Calculations on oxygen interstitial in a-InGaZnO4 (q = -1, d(O–Zn) = 2.11 Å, d(O–In) = 2.13, 2.21 Å) with r2SCAN (remark: a learned potential made the glass) yield a Bader charge of that O of -0.94 e.